When *CH₃CH₂CH₂C → *CH₃CH₂CHC + *H on Al₃Ti(110) (Al-terminated) is calculated with optB88-vdW//rev-vdW-DF2 (remark: the same calculation in rev-vdW-DF2 missed its lab check), the forward barrier E_a,fwd, referenced to the adsorbed reactant is 0.60 eV.
When the gas-phase reaction IrH₂⁻ → IrH + H⁻ is calculated with ωB97M-V//ωB97X-D3(BJ) (remark: not checked against measurements; a ground state's spin is unsure), the 0 K dissociation energy is 3.00 eV.
When an O atom (neighbours Zn at 2.03 Å (which has 4 O), Zn at 2.08 Å (4 O), In at 2.25 Å (5 O), In at 2.26 Å (6 O); 2.56 Å from the defect) at interstitial H (charge 0; as H on metal; nearest metals Zn at 1.7 Å, Zn at 2.0 Å, Zn at 2.5 Å, In at 2.6 Å and Zn at 3.0 Å) in amorphous multicomponent oxide with In, Ga and Zn cations in a mole ratio of 5:1:6 is calculated with HSE06 on r²SCAN geometries (remark: a learned potential made the glass; the structure isn't a minimum in HSE06; this form is never the stable one in HSE06), the s-channel spin population in the atom's projector augmented-wave sphere is 0.003 electrons and the n_p↑ − n_p↓ within the atomic PAW sphere is 0.072 electrons.
When an In atom (in CH3In; bonded to C, and to 3 Cu of the surface) of reacted InMe3 (split into CH3In (on Cu) and 2 × CH3 (on Cu)) on bare Cu(111) (coverage 1.14 per nm²) is calculated with r²SCAN ΔSCF on r²SCAN+rVV10 geometries (remark: not checked against measurements; other products may be lower), the core-level In 3d5/2 binding-energy shift (relative to In bonded to 3 C in gaseous InMe3, after adding the adsorbate-free surface's work function) is -1.57 eV, the initial-state part of the In 3d5/2 shift (relative to In bonded to 3 C in gaseous InMe3, after adding the adsorbate-free surface's work function) is 1.68 eV and the final-state (screening) part of the In 3d5/2 shift (relative to In bonded to 3 C in gaseous InMe3, after adding the adsorbate-free surface's work function) is -3.25 eV.
We ran B2GP-PLYP-D3(BJ)//ωB97X-D3(BJ) on the gas-phase dissociative ionization e⁻ + NiCl2(py) → NiCl2⁺ + pyridine + 2 e⁻ (py: pyridine) (remark: not checked against measurements; a ground state's spin is unsure) and found that its thermodynamic energy threshold E_thr at 0 K is 12.93 eV.
When an In atom (bonded to 6 O; 3.82 Å from the defect) at interstitial H (charge -1; as H on metal; nearest metals Zn at 1.8 Å, In at 1.8 Å, Zn at 3.0 Å, Ga at 3.0 Å and In at 3.0 Å) in amorphous multicomponent oxide with In, Ga and Zn cations in a mole ratio of 2:1:2 is calculated with HSE06 on r²SCAN geometries (remark: such values missed their lab check, which had only other elements; a learned potential made the glass; usually not the lowest form at this charge; includes a lasting rearrangement of the glass), the ¹¹⁵In quadrupole coupling C_Q (eQV_zz/h) is 196 MHz.
When a Ga dopant on a Sc site in Al₃Sc (Pm3̄m, No. 221) is calculated with GGA-PBEsol (remark: not checked against measurements), the relative formation energy of Ga (most stable site = 0) under extreme Al-rich conditions, at which a native defect forms at no energy cost is 0.15 eV, the relative formation energy of Ga (most stable site = 0) under extreme Sc-rich conditions, at which a native defect forms at no energy cost is 3.53 eV and the formation energy above that of the most favorable Ga site, for chemical potentials at the middle of their allowed range is 1.84 eV.
When gaseous SiBr⁻ (triplet, anion of: bromosilylidyne radical) is calculated with ωB97X-D3(BJ), the Si partial atomic charge (Hirshfeld) is -0.59 e, the Br partial atomic charge (Hirshfeld) is -0.41 e, the Hirshfeld spin population on the Si atom is 1.83 and the Hirshfeld spin population on the Br atom is 0.17.
We ran HSE06 + one-dimensional multiphonon theory on a Rh dopant on a Ga site in alpha-GaN (μ_tot(q = +1) = 1 μB, μ_tot(q = 0) = 2 μB) (remark: from an extrapolated curve; such values missed their lab check badly, and real capture can be far faster) and found that its direct multiphonon hole capture cross-section at room temperature, charge state 0 is 1.4e-17 cm², its direct multiphonon hole capture cross-section at 150 K, charge state 0 is 7.8e-18 cm², its direct multiphonon hole capture cross-section at 450 K, charge state 0 is 3.2e-17 cm², its nonradiative hole capture coefficient at room temperature, direct multiphonon emission, for a centre initially in charge state 0 is 1.4e-10 cm³/s and its E_a of the hole-capture cross-section σ_p(T) around 300 K (initial charge state q = 0) is 0.04 eV.
When the complex formed between GaF₃ and SiH₃ prior to the gas-phase abstraction yielding GaF₂ and SiH₃F (doublet state) is calculated with ωB97M-V//ωB97X-D3(BJ) (remark: not checked against measurements), the relative enthalpy at 298 K (vs. separated reactants) is -42.4 kJ/mol.
We ran r²SCAN+rVV10 on the reaction Mo(CO)6 → MoC6O6* (in which the surface's Si-O bond parts) on amorphous SiO₂ dried to 1.4 free OH per nm², with strained Si atoms exposed (1.45 nm² surface unit cell) (remark: one patch of a glass that a learned potential made; the slab has a lower form) and found that its d_O-Si (new bond, product state) is 1.67 Å and its d_C-O (new bond, product state) is 1.34 Å.
When atomic hydrogen adsorbed on the Si-terminated (112) surface of tetragonal MoSi₂ with 9.7 preadsorbed silicon atoms per nm² (1.24 nm² surface supercell) is calculated with RPBE//rev-vdW-DF2 (remark: the same calculation in rev-vdW-DF2 missed its lab check on clean surfaces; the surface itself rearranges; the layer has a lower arrangement that the search missed), the formation energy referenced to gas-phase H₂ is -0.41 eV and the adsorption energy relative to that on the clean surface (positive = destabilized) is 0.06 eV.
When phenol adsorbed on amorphous Si3N4 with 4.3 NH2 and 4.3 NH per nm² (1.16 nm² cell, gas at 10 Pa) is calculated with transition-state theory on optB88-vdW//r²SCAN+rVV10 (remark: not checked against measurements; one patch of a glass that a learned potential made; the slab has a lower form), the base-10 logarithm of the equilibrium fractional coverage of the intact adsorbate at 250 °C, without reactions is -3.1.
We ran r²SCAN+rVV10 on the 6-cation-layer free-standing (100) slab of C2/m θ-Al₂O₃ (Miller indices referred to a 11.8 × 2.9 × 5.6 Å cell, 2×1 surface cell, 3 HF adsorbed per 33 Å² cell on each surface) (remark: not checked against measurements; some molecules are loosely bound and turn easily; sensitive to the arrangement of H) and found that its absolute vacuum-level difference between the two surfaces is 0.00 eV and its ΔIP vs. bare film (bulk VBM reference, mean of both surfaces) is 1.02 eV.
We ran ωB97M(2)//PBE0-D3(BJ) on the gas-phase reaction AlF(OH)2 → Al(OH)2 + F (remark: not checked against measurements) and found that its bond-breaking enthalpy at 298 K is 647.6 kJ/mol.
We ran rev-vdW-DF2 on r²SCAN+rVV10 geometries on one Xe atom in amorphous Si4O5N2 (at one cell's bottleneck, in a ring of 6 Si, 1 N and 5 O atoms, centred 1.95 Å from the nearest atom of the undisturbed glass, closest contact Xe to O 2.69 Å) (remark: not checked against measurements; a learned potential made the glass) and found that its permeation barrier (highest point on the lowest-barrier path through the glass, relative to the free gas) is 4.33 eV and its percolation barrier for diffusion through the glass, measured from the deepest site is 4.44 eV.